Calculated properties

[DFT-r2SCAN] Ti2N (space group P42/mnm), He trapped at a vacancy of N (remark: not checked against measurements): base-10 logarithm of the number of vacancies per host atom needed to bind half of the helium atoms at 100 °C = -5.6, base-10 logarithm of the number of vacancies per host atom needed to bind half of the helium atoms at 400 °C = -3.1, base-10 logarithm of the number of vacancies per host atom needed to bind half of the helium atoms at 800 °C = -2.0
[DFT-r2SCAN] SiO2 on (110) silicon, Si dangling bond (backed by three Si, a centre of the Pb family) with added Cl near the interface, 0.8 Å into the Si from interface 2 (remark: one site in one model; the site was built around H, so may be tight; a lower structure may be missing; not checked against measurements): E(products) − E(reactants) for passivation by atom exchange with molecular Cl2, with ε_F at silicon midgap = -1.75 eV, ΔE_pass (from HCl, 1/2 H2 released, E_F at Si midgap, negative if exothermic) = -0.78 eV
[r²SCAN with semicore states] amorphous In-Ga oxide (In:Ga = 2:1), Ga atom (bonded to 4 O at 1.83 to 1.94 Å), defect-free, quenched sample 7 (remark: such values missed their lab check; a learned potential made the glass): C_Q(⁷¹Ga) = 31.8 MHz
[DFT-HSE06] monoclinic ZrO2, complex formed by titanium incorporated on the zirconium sublattice and interstitial oxygen, charge +1, spin 1/2, about C1 symmetry, nucleus: Zr with 8 O at 2.05 to 2.78 Å, 2.78 Å from the atom with the most spin (remark: the isotropic part lacks core polarization): b(⁹¹Zr) (axial hf coupling, A∥ = a + 2b) = -1.65 MHz
[ωB97M-V/C-PCM//B3LYP-D4] the aqueous cleavage of the Ga-N bond of Ga(OH)2(H2O)-NHGa(OH)2(H2O) (a cluster model of GaN) by H2O2 (keeping its O-O bond), 3 further explicit waters, etchant at 1 mol/L, a path on which the metal first binds the new group (remark: this method missed its lab check; includes the metal's uptake of water; the metal may hold too few waters; forms with a further bridge, which can be much lower, were left out): ΔG of the reactant complex vs. separated reactants (25 °C) = -19.9 kJ/mol, relative Gibbs energy ΔG of the intermediate (bond uncleaved, incoming non-water group bound to the metal, 25 °C, separated reactants as zero) = -8.8 kJ/mol, Gibbs energy ΔG of the post-reactive complex relative to the reactants at infinite separation (25 °C) = -20.5 kJ/mol
[r²SCAN+rVV10] cluster of 4 Al atoms on a MoSe2 monolayer, lowest heaped or upright form: d_min(Al-Al) in the cluster = 2.49 Å, d_min(Se_surf) = 2.55 Å, overall charge state of the cluster from Bader charge analysis = 1.16 e, net spin magnetisation of the cluster by Hirshfeld partitioning = 0.0 Bohr magnetons, cluster adhesion energy referenced to the unrelaxed gas-phase cluster in its supported shape (positive means bound) = 1.60 eV
[DFT-HSE06] α-Al2O3 (space group R-3c, #167), complex formed by zinc incorporated on the aluminum sublattice and a hydrogen interstitial defect, net spin 1 μB at charge +1 and 0 μB at charge 0: offset ΔQ of the potential energy curve minima for charge states +1 and 0 = 2.00 amu^½ Å, largest single-atom relaxation between charge states +1 and 0 = 0.16 Å
[rev-vdW-DF2 on r²SCAN+rVV10 geometries] single Sr atom on freestanding 1H-MoS2 monolayer with two adjacent S column vacancies (four S atoms missing) (remark: not checked against measurements; assumes that the spin changes freely; a lower state that displaces an atom of the sheet isn't counted): permeation barrier across the sheet, referenced to the lowest-energy site = 4.74 eV